DFT results

Calculations on K2TiSb2Se6 (C2/m) with r²SCAN+rVV10 shifted to the HSE06 gap yield an a-axis refractive index at 589 nm of 1.57, a refractive index n_b at 589 nm of 1.57 and a n(589 nm, E ⊥ ab) of 2.89.
Calculations on Sn4TiO10 (P-1) with DFT-r2SCAN yield an average partial charge on titanium by Bader partitioning of 2.41 e, an average partial charge on tin by Bader partitioning of 2.62 e and an average partial charge on oxygen by Bader partitioning of -1.29 e.
With r²SCAN+rVV10, we obtain for PaIBr2 (Imm2) a first-neighbor distance r(Pa–Br) of 2.92 Å and a first-neighbor distance r(Pa–I) of 3.10 Å.
Calculations on C10H19N2O5P (P-1) with r²SCAN+rVV10 yield a number of 2p electrons per oxygen atom in filled states of 4.9, a centre of gravity of the occupied O 2p states with respect to the top of the valence band of -3.09 eV, a number of 2p electrons per nitrogen atom in filled states of 3.8 and a centre of gravity of the occupied N 2p states with respect to the top of the valence band of -4.96 eV.
With DFT-r2SCAN, we obtain for SnNi4Ca2As3 (P-4m2) an EFG V_zz (Ca) of 0.87 ×10²¹ V/m², an asymmetry parameter of the electric field gradient at Ca of 0.95, a modulus of the calcium nuclear quadrupole coupling e²Qq/h of 0.859 MHz, a highest ν_NQR(Ca) of 0.166 MHz, an EFG V_zz (Sn) of -21.2 ×10²¹ V/m² and an asymmetry parameter of the electric field gradient at Sn of 0.00.
With DFT-r2SCAN, we obtain for the 121Sb Mössbauer spectrum of In14BiSb (Amm2) a δ(Sb) relative to InSb of -2.47 mm/s, a Sb Mössbauer quadrupole coupling constant e²qQ of -4.92 mm/s, an EFG V_zz (Sb) of 11.2 ×10²¹ V/m² and an asymmetry parameter of the electric field gradient at Sb of 0.43.
Calculations on ScSb2S4Br (C2/m) with r²SCAN+rVV10 yield an EFG V_zz (Sc) of -1.50 ×10²¹ V/m², an asymmetry parameter of the electric field gradient at Sc of 0.80, a modulus of the scandium nuclear quadrupole coupling e²Qq/h of 7.96 MHz, a highest ν_NQR(Sc) of 1.59 MHz, an EFG V_zz (Br) of -7.38 ×10²¹ V/m² and an asymmetry parameter of the electric field gradient at Br of 0.11.
Calculations on Al3Ga5Ca2 (P-4m2) with DFT-r2SCAN yield a density of states at the Fermi energy of 0.18 per eV per atom.
With r²SCAN+rVV10, we obtain for GaBiTe (Pm) a bulk modulus of 22 GPa.
Calculations on La4PtAl (P21/m) with DFT-r2SCAN yield a real part of the relative permittivity at 633 nm of -9.4 and an imaginary permittivity ε″ at 633 nm of 23.
Calculations on Ta2La3O2N5 (I4/mmm) with DFT-r2SCAN yield an energy above hull (E_hull) of 24 meV per atom, an energy of cohesion of 6.92 eV per atom, a calculated density of 8.55 g/cm^3 and a formation energy with SOC of -2.145 eV per atom.
Calculations on ZnAg2CuY4 (R-3m) with DFT-r2SCAN yield a R(450 nm) of 34 %, a R(550 nm) of 43 %, a R(633 nm) of 47 % and a R(650 nm) of 49 %.